Computed values

* NbSSe, sheet, -0.5% biaxial strain in its plane: DFT (PBE) average nearest-neighbor distance 2.521 Å, thickness between the outermost atoms 3.244 Å, shortest center-to-vertex distance in the Nb coordination polyhedron 2.472 Å, longest Nb–neighbour distance in the first coordination sphere 2.618 Å
* Al2AuInP4 (#25), uniaxial ε_[010] = -2.4%, ε⊥ = 0: DFT (PBEsol) average nearest-neighbor distance 2.365 Å, shortest center-to-vertex distance in the P coordination polyhedron 2.330 Å, longest P–neighbour distance in the first coordination sphere 2.537 Å
* As2CdO6 (#162), (0001) biaxial strain, ε∥ = +3%, ε⊥ = 0: DFT (PBEsol) average nearest-neighbor distance 1.936 Å, shortest center-to-vertex distance in the As coordination polyhedron 1.882 Å, longest As–neighbour distance in the first coordination sphere 1.882 Å
* CHf2N (#5), (001) biaxial strain, ε∥ = +2.25%, ε⊥ = 0: DFT (PBE) average nearest-neighbor distance 2.316 Å, shortest center-to-vertex distance in the C coordination polyhedron 2.308 Å, longest C–neighbour distance in the first coordination sphere 2.341 Å